DFT results

At the PBEsol level, a neutral Ge vacancy in SrRuGe3 in P63/mmc (30-atom cell) (remark: doubtful: the average over energy may be far from the value at the Fermi level itself, and can even change the other way) shows a density of states within about 0.4 eV of the Fermi level of 0.401 states/eV per atom. According to r2SCAN, substitutional Bi on the Sn site (Bi(Sn)) in CuPtSn2Zn3 in P6_3/mmc (1 out of 12) has a density of states within about 0.4 eV of the Fermi level of 0.257 states/eV per atom. According to r2SCAN, the neutral La vacancy (V(La)) in In2LaMg6 in P4/mmm (36-atom supercell) has a density of states within about 0.4 eV of the Fermi level of 0.398 states/eV per atom. At the HSE06 level, hexagonal palladium monotelluride shows a density of states within about 0.4 eV of the Fermi level of 0.417 states/eV per atom. According to GFN1-xTB (tight binding), TaW2MoS8 in Cm has a density of states within about 0.4 eV of the Fermi level of 0.353 states/eV per atom. At the HSE12s level, neutral antisite Te on the Pd sublattice (Te(Pd)) in Pd3Te8 in R-3 (33-atom supercell) shows a density of states within about 0.4 eV of the Fermi level of 0.449 states/eV per atom. According to N12, Zn substituting for Cu in Pt3Cu2Al10 in I4/mmm (1 in 4) has a density of states within about 0.4 eV of the Fermi level of 0.350 states/eV per atom. According to revTPSS, CoIrTi in Imma has a density of states within about 0.4 eV of the Fermi level of 1.370 states/eV per atom. According to r2SCAN, Ba6RhSb2 in P31m has a density of states within about 0.4 eV of the Fermi level of 0.788 states/eV per atom. According to GFN1-xTB (tight binding), neutral interstitial Nb (Nb(i)) in NbS3Se5W3 in Pm (24-atom supercell) (remark: doubtful: the cells may differ in a second way, such as a distortion that only some of them made, so their differences needn't come from the stated change) has a density of states within about 0.4 eV of the Fermi level of 0.517 states/eV per atom. According to r2SCAN, the neutral Sb vacancy (V(Sb)) (4-fold site) in IrLaRhSb2 in P4/nmm (30-atom supercell) has a density of states within about 0.4 eV of the Fermi level of 0.637 states/eV per atom. At the HSE12s level, the neutral Mg vacancy (V(Mg)) (site 3 of 4) in CuMg7O8 in P4/mmm (32-atom supercell) (remark: doubtful: a missing or small moment may come from starting with too little spin, or none) shows a density of states within about 0.4 eV of the Fermi level of 0.002 states/eV per atom. According to HSE03, CSi3Sn in R3m has a density of states within about 0.4 eV of the Fermi level of 0.118 states/eV per atom. At the r²SCAN+D3(BJ) level, the neutral Ti vacancy (V(Ti)) (site 1 of 3) in PdTa2Ti5 in Fmm2 (32-atom supercell) shows a density of states within about 0.4 eV of the Fermi level of 1.257 states/eV per atom. At the MS-B86bl level, FeMnV6Zr in Cm shows a density of states within about 0.4 eV of the Fermi level of 0.976 states/eV per atom. According to PBEsol, a neutral Ru-on-Al antisite (next to 6 Al, 4 Cu and 4 Ru) in Ru2Co2CuAl5 in P4/mmm (40-atom cell) has a density of states within about 0.4 eV of the Fermi level of 0.542 states/eV per atom.